Task: estimate the r2SCAN result for LaPdGa₂Si (lanthanum palladium gallium silicide) in I4mm, #107.
Answer: density of states within about 0.2 eV of the Fermi level 0.311 states/eV per atom

Task: estimate the optB88-vdW result for PdHF6 in C2/m (remark: doubtful: the average over energy may be far from the value at the Fermi level itself, and can even change the other way).
Answer: density of states within about 0.2 eV of the Fermi level 0.758 states/eV per atom

Task: estimate the PBEsol result for Ga₃SbN₂As₂ in Pm, #6.
Answer: density of states within about 0.2 eV of the Fermi level 0.095 states/eV per atom

Task: estimate the BLYP result for TiZnAl intermetallic in P6₃/mmc, #194 (remark: doubtful).
Answer: density of states within about 0.2 eV of the Fermi level 0.524 states/eV per atom

Q: What does vdW-DF-cx give for ordered Zr₀.₅Ti₂.₅GaO in Amm2, #38?
A: The density of states within about 0.2 eV of the Fermi level is 0.636 states/eV per atom.

Q: What does PBEsol give for SnCdTeSe in P4/mmm, #123?
A: The density of states within about 0.2 eV of the Fermi level is 0.181 states/eV per atom and the mean Fermi velocity is 7.807 10⁵ m/s.

Q: What does r2SCAN give for HfTaGe (hafnium tantalum germanide) in I4/mmm, #139?
A: The density of states within about 0.2 eV of the Fermi level is 0.405 states/eV per atom, the shear modulus (Hill average) is 76.83 GPa, the Young's modulus (Hill average) is 199.9 GPa, the elastic constant C11 is 218.4 GPa, the elastic constant C12 is 173.6 GPa and the elastic constant C13 is 97.12 GPa.

Q: What does PBEsol give for TiCo₄Al₃ intermetallic in I4/mmm, #139?
A: The density of states within about 0.2 eV of the Fermi level is 0.634 states/eV per atom, the spin polarisation near the Fermi level is 45.46 % and the largest spin moment on one atom is 0.277 μB.